First-principles data

β-Si3N4, As(N), charge state +2, at the N site with 3 Si neighbors at 1.73 Å; r2SCAN (remark: such values missed their lab check); initial-state N 1s core-level binding energy shift relative to the pristine crystal for an atom 2.0 Å from the defect center 3.58 eV; mean initial-state N 1s binding energy shift of 3 atoms at 2.9 Å from the defect centre, relative to the pristine crystal 1.15 eV; mean initial-state N 1s binding energy shift of 3 atoms at 3.0 Å from the defect centre, relative to the pristine crystal 1.02 eV; initial-state N 1s core-level binding energy shift relative to the pristine crystal for an atom 3.1 Å from the defect center 1.52 eV; mean initial-state N 1s binding energy shift of 3 atoms at 3.2 Å from the defect centre, relative to the pristine crystal 1.19 eV